DFT results

| Crystal | System | Method | Remark | Energy relative to the wurtzite phase [meV per formula unit] |
|---|---|---|---|---|
| layered hexagonal (held flat) AlN with Mg on 25% of the cation sites and Zr on 25% of the cation sites, with the dopants filling whole columns along c | fully relaxed Al24Mg12Zr12N48 supercell | r2SCAN+rVV10 | not checked against measurements | 65.9 |
| zinc-blende-type ZnS alloyed with Ca at a cation fraction of 25% | stress-free, Zn36Ca12S48 SQS supercell, one configuration | DFT-r2SCAN | not checked against measurements | 29.1 |
| layered hexagonal ZnO co-doped with 8.33 cat% Na and 8.33 cat% In, held flat | stress-free, Zn40Na4In4O48 SQS supercell, one configuration | DFT-r2SCAN | not checked against measurements | 70.0 |
| cation-anion co-doped bulk AlN in the graphite-like hexagonal phase (sheets held planar, Hf replacing 2.08% of cations and C replacing 2.08% of anions) | stress-free, Al47HfCN47 SQS supercell, one configuration | HSE06 on r2SCAN+rVV10 geometries | not checked against measurements | 207.1 |
| rock salt AlN with As on 8.33% of the anion sites | fully relaxed Al48N44As4 supercell | DFT (LDA) | the same calculation in r2SCAN+rVV10 missed its lab check | 363.7 |
| zinc blende ZnO co-doped with 16.7% Li and 16.7% Y on the cation sites | stress-free, Zn32Li8Y8O48 SQS supercell, one configuration | DFT-r2SCAN | not checked against measurements | 40.2 |
| layered hexagonal Al0.67Sc0.33N co-doped with 2.08 cat% Ca and 2.08 cat% Ti, held flat | stress-free, Al30Sc16TiCaN48 SQS supercell, one configuration | DFT-PBEsol | not checked against measurements | 33.4 |
| zinc blende ZnO co-doped with 4.17% Na and 4.17% In on the cation sites | stress-free, Zn44Na2In2O48 SQS supercell, one configuration | DFT (LDA) | not checked against measurements | 25.6 |
| layered hexagonal GaN co-doped with 4.17 cat% Ca and 4.17 cat% Sn, held flat | stress-free, Ga44Ca2Sn2N48 SQS supercell, one configuration | DFT-PBEsol | not checked against measurements | 419.7 |
| rocksalt-structured AlN with 8.33% of its cation sites taken by In and 8.33% by La | stress-free, Al40In4La4N48 SQS supercell, one configuration | DFT-PBEsol | the same calculation in r2SCAN+rVV10 missed its lab check | 405.3 |
| zinc-blende-type ZnO alloyed with Mn at a cation fraction of 4.17% | stress-free, Zn46Mn2O48 SQS supercell, one configuration | DFT-PBEsol | not checked against measurements | 12.1 |
| zinc-blende-type AlN alloyed with Y at a cation fraction of 25% | stress-free, Al36Y12N48 SQS supercell, one configuration | HSE06 on r2SCAN+rVV10 geometries | not checked against measurements | 20.6 |